| crystal | symmetry | theory | remark | result | experiment |
|---|---|---|---|---|---|
| I3 La3 N1 | P-31m, #162 | r²SCAN+rVV10 | - | density 5.87 g cm⁻³; crystal binding energy relative to isolated atoms 4.59 eV per atom; density of states at the Fermi level 0.326 per eV per atom | - |
| trivanadium pentoxide (V3O5) | P2/c, #13 | r²SCAN+U | - | density 4.69 g cm⁻³; energy relative to the most stable decomposition products -13 meV/atom | density = 4.72 g/cm³ (low-temperature phase, 298 K, calculated from X-ray cell) |
| Ni3 O6 V2 | P-1, #2 | r²SCAN+U | the magnetic order is undecided | maximum atomic magnetic moment μ_max 1.68 Bohr magnetons | - |
| Ba1 P1 Pt1 | P-6m2, #187 | DFT-r2SCAN | - | ΔHf -1.19 eV per atom | - |
| Al1 K1 Te2 | I4/mcm, #140 | DFT-PBE | - | atomic volume 33.6 Å³ per atom | - |
| lithium tetrathioantimonate (Li3SbS4) | Pmn21, #31 | r²SCAN+rVV10 | - | atomic volume 21.5 Å³ per atom | - |
| cubic TiS2 | Fd-3m | DFT-HSE06 | - | theoretical smallest direct band-gap energy Eg,dir 0.24 eV; density 3.17 g cm⁻³; energy relative to the most stable decomposition products 28 meV/atom | TiS2 (C6, P-3m1): density = 3.27 g/cm³ |
| Bi1 Li2 Rb1 | Fm-3m, #225 | DFT-HSE06 | - | theoretical smallest direct band-gap energy Eg,dir 1.11 eV | - |
| SrCrO2 | P4/mmm | DFT-HSE06 | - | theoretical band gap Eg 1.97 eV | - |
| Co2 Ga4 K1 | I4/mmm, #139 | DFT-r2SCAN | - | net magnetization 0.00 Bohr magnetons per atom | - |
| O4 Ta3 | P-31m, #162 | DFT-r2SCAN | - | density 11.35 g cm⁻³; energy relative to the most stable decomposition products 207 meV/atom; crystal binding energy relative to isolated atoms 7.28 eV per atom | - |
| NiMnCl4 | P2/m | DFT-PBE | - | ΔHf -0.88 eV per atom | - |